First-principles data

[EAM (force field)] Co-Cu-Al compound CoCuAl2 (R3m) (remark: doubtful: it relaxed to a cell whose proportions differ from the given one's by over 8%): lowest optical phonon frequency at Γ (imaginary shown as negative) = 89.15 cm-1
[SevenNet-0 (machine-learned potential)] ordered PbZr0.5Ti0.5O3 (I4mm): volume per atom = 14.2 Å³/atom
[PBE] CrTi6C4Al (P-6m2), (0001) plane strained biaxially by +1%: density of electronic states g(E) within roughly 0.4 eV on either side of the Fermi level = 0.443 states/eV per atom, spin polarization near EF = 5.52 %, maximum local spin moment = 2.598 Bohr magnetons, energy relative to the unstrained structure = 2.793 meV/atom, average in-plane stress (tensile positive) = 3.707 GPa
[PBEsol] ordered Ga0.5Al1.5O3 (R3), under uniaxial strain of -1% in the [11-20] direction: cell length a = 4.832 Å, unit-cell parameter c = 13.15 Å, crystallographic density Dx = 4.653 g/cc, average nearest-neighbor distance ⟨dNN⟩ = 1.866 Å, minimum distance from Ga to its nearest neighbors = 1.901 Å, distance from Ga to its farthest first-shell neighbor = 2.106 Å
[HSE06] AlBN2 (Cm): computed lowest direct band-gap energy E_dir = 4.141 eV
[SevenNet-0 (machine-learned potential)] niobium nitride Nb4N (Pm-3m): shear modulus (VRH average) = 31.71 GPa, E_VRH = 89.97 GPa, c11 = 241.5 GPa, c12 = 155.4 GPa, c44 = 25.80 GPa
[r2SCAN+D3(BJ)-ATM] HfNbTi2O8 (Cmm2) (remark: doubtful): density of electronic states g(E) within roughly 0.4 eV on either side of the Fermi level = 0.296 states/eV per atom, spin polarization near EF = 70.14 %
[CHGNet 0.3.0 (machine-learned potential)] magnesium tin lead bromide MgSnPbBr6 (P312), at 6 gigapascals (remark: doubtful: it relaxed to a cell whose proportions differ from the given one's by over 8%): volume per atom = 27.6 Å³/atom